DFT results

- Hg₂AsI (space group R3̄m, No. 166): MS2 N(E) within ~0.2 eV of EF 0.414 states/eV per atom, ⟨vF⟩ 6.199 10⁵ m/s
- SbI₂, free-standing 2D crystal: r²SCAN N(E) within ~0.2 eV of EF 0.514 states/eV per atom
- Ba3Al2Si2 (space group Immm): vdW-DF-C09 N(E) within ~0.2 eV of EF 0.528 states/eV per atom
- VTaNbC₃ (space group P3m1, No. 156): WC N(E) within ~0.2 eV of EF 0.417 states/eV per atom
- ScCu₂ (space group I4/mmm, No. 139): RPBE N(E) within ~0.2 eV of EF 0.409 states/eV per atom, ⟨vF⟩ 4.891 10⁵ m/s
- delta-WN (space group P-6m2), -1% biaxial strain in the (0001) plane: LDA N(E) within ~0.2 eV of EF 0.477 states/eV per atom, ⟨vF⟩ 7.556 10⁵ m/s, elastic strain energy 4.531 meV per atom, average in-plane stress (σxx + σyy)/2 (tensile > 0) -7.881 GPa
- HfPtSe₄ (space group C2/m, No. 12), -0.8% biaxial strain in the (100) plane: LDA N(E) within ~0.2 eV of EF 0.200 states/eV per atom, elastic strain energy 1.023 meV per atom, average in-plane stress (σxx + σyy)/2 (tensile > 0) -0.874 GPa
- HfSTe (space group P6̄m2, No. 187): PBE+D3(BJ) N(E) within ~0.2 eV of EF 0.511 states/eV per atom
- CoCuGe2 (space group Pmn21), +1% biaxial strain in the (100) plane: PBEsol N(E) within ~0.2 eV of EF 0.404 states/eV per atom, elastic strain energy 1.148 meV per atom, average in-plane stress (σxx + σyy)/2 (tensile > 0) 1.239 GPa
- NbVN₂ (space group Pmm2, No. 25), +1.6% biaxial strain in the (001) plane, other dimensions held: PBE N(E) within ~0.2 eV of EF 0.132 states/eV per atom, elastic strain energy 12.04 meV per atom, average in-plane stress (σxx + σyy)/2 (tensile > 0) 11.83 GPa
- Ba₂PbSnO₆ (space group P4/mmm, No. 123): r²SCAN N(E) within ~0.2 eV of EF 0.193 states/eV per atom
- Pd₆Ge₂Si (space group P6̄, No. 174), +1.5% biaxial strain in the (0001) plane, other dimensions held: PBEsol N(E) within ~0.2 eV of EF 0.218 states/eV per atom
- MnP-type NiSi (space group Pnma): LDA N(E) within ~0.2 eV of EF 0.239 states/eV per atom
- CdHgO2 (space group P4/mmm), +0.75% uniaxial strain along [100]: LDA N(E) within ~0.2 eV of EF 0.164 states/eV per atom, ⟨vF⟩ 3.645 10⁵ m/s
- TaMoSe4, sheet, +2% uniaxial strain in its plane, at right angles to a shortest lattice vector, other dimensions held: PBEsol N(E) within ~0.2 eV of EF 0.589 states/eV per atom, elastic strain energy 3.272 meV per atom, 2D uniaxial stress σ (positive in tension) 1.918 N/m
- TaVH (space group Cm, No. 8): r²SCAN N(E) within ~0.2 eV of EF 0.594 states/eV per atom, ⟨vF⟩ 4.639 10⁵ m/s